Simulation summary

## gaseous ZnMe2(SMe2), name: (dimethyl sulfide)dimethylzinc
binary-encounter-Bethe (BEB) theory on G0W0 levels//ωB97X-D3(BJ) results
remark: this method missed its lab check
peak electron-impact total ionization cross section (TICS): 19.5 Å²

## gaseous NiMe, name: methylnickel
binary-encounter-Bethe (BEB) theory on G0W0 levels//ωB97X-D3(BJ) results
remark: not checked against measurements
peak electron-impact total ionization cross section (TICS): 7.79 Å²
incident electron energy at maximum ionization cross section: 90 eV

## gaseous Rh(EtCp)2, name: bis(ethylcyclopentadienyl)rhodium
binary-encounter-Bethe (BEB) theory on G0W0 levels//ωB97X-D3(BJ) results
remark: not checked against measurements
peak electron-impact total ionization cross section (TICS): 45.0 Å²
incident electron energy at maximum ionization cross section: 70 eV

## gaseous Ni(CO), name: carbonylnickel
binary-encounter-Bethe (BEB) theory on G0W0 levels//ωB97X-D3(BJ) results
remark: not checked against measurements
peak electron-impact total ionization cross section (TICS): 8.50 Å²
incident electron energy at maximum ionization cross section: 104 eV

## gaseous SiH2(NH2), name: amidodihydridosilicon
binary-encounter-Bethe (BEB) theory on G0W0 levels//ωB97X-D3(BJ) results
remark: this method missed its lab check
peak electron-impact total ionization cross section (TICS): 7.28 Å²

## gaseous GeI3, name: triiodogermyl radical
binary-encounter-Bethe (BEB) theory on Hartree-Fock orbitals with an ωB97M-V threshold results
remark: this method missed its lab check
peak electron-impact total ionization cross section (TICS): 18.7 Å²

## gaseous SiMe(NMe2)3, name: tris(dimethylamino)(methyl)silane
binary-encounter-Bethe (BEB) theory on Hartree-Fock orbitals with an ωB97M-V threshold results
remark: this method missed its lab check
peak electron-impact total ionization cross section (TICS): 28.8 Å²

## gaseous SnF3(OH), name: trifluoro(hydroxo)tin
binary-encounter-Bethe (BEB) theory on Hartree-Fock orbitals with an ωB97M-V threshold results
remark: this method missed its lab check
peak electron-impact total ionization cross section (TICS): 7.07 Å²

## gaseous ZnMe2(NH3), name: amminedimethylzinc
binary-encounter-Bethe (BEB) theory on G0W0 levels//ωB97X-D3(BJ) results
remark: this method missed its lab check
peak electron-impact total ionization cross section (TICS): 13.4 Å²

## gaseous SiMe2(NMe2)2, name: bis(dimethylamino)dimethylsilane
binary-encounter-Bethe (BEB) theory on G0W0 levels//ωB97X-D3(BJ) results
remark: this method missed its lab check
peak electron-impact total ionization cross section (TICS): 27.3 Å²

## gaseous SiF3(Me-amd), name: (N,N'-dimethylacetamidinato)trifluorosilane
binary-encounter-Bethe (BEB) theory on G0W0 levels//ωB97X-D3(BJ) results
remark: this method missed its lab check
peak electron-impact total ionization cross section (TICS): 20.0 Å²

## gaseous Se(OMe)2, name: dimethoxoselenium
binary-encounter-Bethe (BEB) theory on G0W0 levels//ωB97X-D3(BJ) results
remark: this method missed its lab check
peak electron-impact total ionization cross section (TICS): 13.7 Å²

## gaseous YI2(OH), name: hydroxodiiodoyttrium
binary-encounter-Bethe (BEB) theory on G0W0 levels//ωB97X-D3(BJ) results
remark: not checked against measurements
peak electron-impact total ionization cross section (TICS): 17.9 Å²
incident electron energy at maximum ionization cross section: 58 eV

## gaseous nBuSH, name: 1-butanethiol
binary-encounter-Bethe (BEB) theory on G0W0 levels//ωB97X-D3(BJ) results
remark: this method missed its lab check
peak electron-impact total ionization cross section (TICS): 16.1 Å²

## gaseous NbF5(SMe2), name: (dimethyl sulfide)pentafluoroniobium
binary-encounter-Bethe (BEB) theory on Hartree-Fock orbitals with an ωB97M-V threshold results
remark: not checked against measurements
peak electron-impact total ionization cross section (TICS): 15.7 Å²
incident electron energy at maximum ionization cross section: 100 eV

## gaseous IrH(CO), name: carbonylhydridoiridium
binary-encounter-Bethe (BEB) theory on G0W0 levels//ωB97X-D3(BJ) results
remark: not checked against measurements
peak electron-impact total ionization cross section (TICS): 11.3 Å²
incident electron energy at maximum ionization cross section: 72 eV